Computed values

formula	system	functional	remark	result
pristine Ru(0001)	reaction C4H7O2* + H2O → nPrCOOH + OH* at a full inhibitor layer of butanoic acid (bound by nPrCOOH → C4H7O2* + ½ H2; 6.3 per nm²), cell footprint 1.57 nm², gas pressure set to 10 Pa	transition-state theory on r2SCAN+rVV10	this method missed its lab check on layers' densities and losses; the saddle may be that of another motion	log10 of the reverse rate constant in s⁻¹ (250 °C) 12.7; log10 of the reaction probability per collision (250 °C) -13.0
pristine Mo(110)	reaction MoCl5 → MoCl4* + Cl* at a full inhibitor layer of butyltrihydroxysilane (bound by Si(nBu)(OH)3 → SiC4H11O3* + ½ H2; 5.2 per nm²), supercell area of 1.54 nm²	r2SCAN+rVV10	includes a rearrangement of the surface; the inhibitors move aside, over an unknown barrier; the reference layer relaxed to a lower form	reacting Mo-Cl distance at the transition state (shorter of two) 2.48 Å; reacting Mo-Cl distance at the transition state (longer of two) 2.78 Å; reacting Mo-Mo distance at the transition state 3.26 Å
clean TiN(100) surface	reaction [C7H5O2]* + Ru(tmm)(CO)3 → [C7H5O2]Ru(tmm)(CO)2* + CO (Ru(tmm)(CO)3 = tricarbonyl(trimethylenemethane)ruthenium) at a full inhibitor layer of benzoic acid (bound by PhCOOH → C7H5O2* + ½ H2; 5.6 per nm²), cell footprint 1.78 nm², gas pressure set to 10 Pa	transition-state theory on optB88-vdW//r2SCAN+rVV10	not checked against measurements; a structure isn't fully relaxed; from a constrained structure, not a true saddle; its electronic state is in doubt; other bonds change too; with estimated vibrations	log10 of the rate constant of the reaction from the adsorbed state in s⁻¹ (250 °C) -142.7
amorphous HfO2 with 6.7×10¹⁴ OH/cm²	reaction [C4H9S]* + ZnEt2 → Et* + [C4H9S]ZnEt (ZnEt2 = diethylzinc) at a full inhibitor layer of butanethiol (bound by BuSH + OH* → C4H9S* + H2O; 3.3 per nm²), less one molecule per cell,, supercell area of 1.19 nm²	ωB97M-V//r2SCAN+rVV10	not checked against measurements; one patch of a glass that a learned potential made	transition-state energy (relative to the separated reactants) 0.19 eV; activation barrier (from the adsorbed state) 1.00 eV; reaction energy (from the separated reactants to the adsorbed products) 0.11 eV; reaction energy (from the separated reactants to the separated products) 1.92 eV
β-Si3N4(0001) with 6.0 OH and 6.0 NH per nm², carrying the product of O-H* + Ru(PhEt)(Et-chd) → O-Ru(PhEt)(Et-chd·H)*	reaction Ru(PhEt)(Et-chd·H)* + H2 → Ru(Et-chd·H)(H2)* + PhEt (with further changes of bonds), cell footprint 1.50 nm², gas pressure set to 10 Pa	transition-state theory on rev-vdW-DF2//r2SCAN+rVV10	not checked against measurements; a lower path may exist; from a constrained structure, not a true saddle; other bonds change too; the ligand could probably leave far faster unaided; the slab has a lower form; with estimated vibrations	log10 of the net rate per site in s⁻¹, ignoring competing reactions (150 °C) -10.5; log10 of the net rate per site in s⁻¹, ignoring competing reactions (250 °C) -7.9; log10 of the net rate per site in s⁻¹, ignoring competing reactions (350 °C) -6.2; log10 of the net rate per site in s⁻¹, ignoring competing reactions (450 °C) -4.9
amorphous SiO2 with 4.1×10¹⁴ OH/cm²	reaction O-[C10H23Si]* + HfCp(NMe2)3 → O-Hf(C5H5)(NMe2)2* + [C10H23Si]NMe2 (HfCp(NMe2)3 = (cyclopentadienyl)tris(dimethylamido)hafnium) at a full inhibitor layer of (dimethylamino)dimethyl(octyl)silane (bound by SiMe2(nOct)(NMe2) + H* → SiC10H23* + C2H7N; 2.8 per nm²), cell footprint 1.45 nm², gas pressure set to 10 Pa	transition-state theory on ωB97M-V//r2SCAN+rVV10	not checked against measurements; a higher saddle may lie on the way; a spectator ligand has slipped on or left its metal; an unconfirmed saddle; one patch of a glass that a learned potential made; the slab has a lower form; with estimated vibrations	log10 of the reverse rate constant in s⁻¹ (250 °C) 10.4
pristine W(110)	reaction Hf(NMe2)4 → Hf(NMe2)3* + NMe2* (Hf(NMe2)4 = tetrakis(dimethylamido)hafnium) at a full inhibitor layer of 1-hexene (bound by BuCHCH2 → C6H11* + ½ H2; 3.4 per nm²), less one molecule per cell,, cell footprint 1.48 nm², gas pressure set to 10 Pa	transition-state theory on r2SCAN+rVV10	not checked against measurements; with estimated vibrations	log10 of the prefactor of the reaction from the adsorbed state in s⁻¹ (250 °C) 8.2; log10 of the rate constant of the reaction from the adsorbed state in s⁻¹ (250 °C) -9.4
pristine Cu(111)	reaction HfCpCl3 → Hf(C5H5)Cl2* + Cl* (HfCpCl3 = trichloro(cyclopentadienyl)hafnium) at a full inhibitor layer of acetic acid (bound by AcOH → C2H3O2* + ½ H2; 6.7 per nm²), less one molecule per cell,, cell footprint 1.48 nm², gas pressure set to 10 Pa	transition-state theory on rev-vdW-DF2//r2SCAN+rVV10	not checked against measurements; from a constrained structure, not a true saddle; the inhibitors move aside, over an unknown barrier; the top may be a constrained point on the way into the layer; with estimated vibrations	log10 of the reverse rate constant in s⁻¹ (250 °C) 12.4; log10 of the forward rate per site in s⁻¹, ignoring the reverse reaction (250 °C) 3.1